{"formula": "Pb₃SnS₃Se", "sg": "R3m", "xc": "PET-OMAD-S (machine-learned potential)", "lowest optical phonon at the zone centre (negative if imaginary) [cm⁻¹]": 34.27}